First-principles data

twin boundary on (211) in C11b WSi$_{2}$ by r2SCAN → d$_{min}$(Si-Si) 2.40 Å, shortest Si-W contact 2.47 Å, d$_{min}$(W-W) 3.14 Å
Si (Fd$\bar{3}$m, cubic), relaxed [111] tensile loading at a fixed hydrostatic pressure of −2 GPa, stress and strain measured from equilibrium at that pressure by r2SCAN → minimum Si–Si distance at maximum stress among atoms that are neighbors in the unstrained crystal 2.4 Å, length of the longest original Si–Si bond at the stress maximum 2.78 Å